## NiAl (nickel monoaluminide) [Pm3̄m], pair of substitutional Ti on the Al site and off-centre substitutional O on the Ni site, CsCl-type structure, 108-site supercell, pair separation 3.24 Å, lattice-site separation 2.48 Å, no shared host neighbors, O coordinated by 4 Al and 1 Ni
RPBE on rescaled r²SCAN geometries results
remark: not checked against measurements; may include binding to the vacancy beside O
E_b (positive if bound): -0.157 eV